Simulation summary

compound	case	functional	remark	net Cu growth per cycle (400 °C) [atoms/nm²]
thermal atomic layer deposition of Cu on Cu(111) with Cu(P(CH3)3)(C5H5) as precursor and (CH3)2NNH2 as co-reactant	doses: 10 Pa for 2 s then 100 Pa for 10 s, with 5 s purges	a mean-field microkinetic model on rev-vdW-DF2 (worse than guessing on published processes)	this model missed its lab check; the precursor already loosens a ligand as it lands; the model has no sink for the precursor's carbon, so any that stays limits growth; self-limited growth, with solid C favoured	3.8